We ran PET-OMat-S (machine-learned potential) on a Cd dopant on an Al site (next to 6 Al, 4 Ni and 4 Ru) in RuRhNiAl3 (P4mm, No. 99) (1 in 12) and found that its energy of substitution is 2.38 eV.